According to r²SCAN, a vanadium-on-titanium substitution in Ti2Pt9In (P4/mmm, tetragonal) (site fraction 1/4) has an a-axis lattice constant of 3.944 Å, a lattice constant c of 11.87 Å, an avg. dopant–NN distance (12 neighbors) of 2.760 Å and a change in average atomic volume of -0.261 %.